Computed values

reaction Ru(C2H5)Cp(CO)2* → Ru(C2H5)(CO)2* + (Cp)* on Ru(0001) precovered with 7.5 CO per nm², lateral cell area: 1.59 nm² / RPBE//rev-vdW-DF2 (remark: DFT didn't follow the whole path; the clean surface's value is doubtful; it binds differently on the clean surface) / energy of the transition state less that on the clean surface, both relative to the gas 3.61 eV
Mo(PF3)6* → Mo(PF3)5* + PF3* on Mo(110) precovered with 4.6 H atoms/nm², lateral cell area: 1.75 nm² / rev-vdW-DF2 (remark: this method missed its lab check on clean surfaces' barriers; only an estimate, as no saddle converged; it binds differently on the clean surface; the clean surface's value is doubtful) / energy of the transition state less that on the clean surface, both relative to the gas -1.00 eV